DFT results

Task: estimate the HSE result for H_i defect in amorphous Ga-Zn oxide, cation ratio Ga:Zn = 1:2 (Fermi level at the conduction band minimum, against ½H2) (remark: a learned potential made the glass; the activation energy is too high, to judge by measurements).
Answer: standard deviation over samples of the lowest formation energy plus long-range migration barrier (charge +1) 0.11 eV